We ran HISS on a regular Si-Si bond near the SiO₂/Si(001) interface (model 3) (1.6 Å into the Si from interface 1, at a site bonded to 1 O + 3 Si, Fermi level at the VBM of Si) (remark: one site in one model; not checked against measurements) and found that its formation energy referenced to the neutral as-built site, charge state +2 is 0.87 eV, its formation energy referenced to the neutral as-built site, charge state +1 is 0.88 eV and its formation energy referenced to the neutral as-built site, charge state 0 is 0.00 eV.
When a regular Si atom (as a self-trapping site) near the interface of monoclinic HfO2(001) on amorphous SiO2 (0.6 Å into the amorphous SiO2 from interface 1, at a site bonded to 4 O, Fermi level at the VBM of monoclinic HfO2) is calculated with HISS (remark: one site in one model; the carrier is trapped on other atoms nearby; not checked against measurements), the formation energy referenced to the neutral as-built site, charge state +2 is -3.27 eV, the formation energy referenced to the neutral as-built site, charge state +1 is -1.38 eV and the formation energy referenced to the neutral as-built site, charge state -1 is 6.42 eV.